According to LDA, Cd3HgTeSe3 (R3m, rhombohedral) has a volume of 28.5 A^3/atom.